CsRbPdH2 (R3m) by N12 => volume 31.1 A^3/atom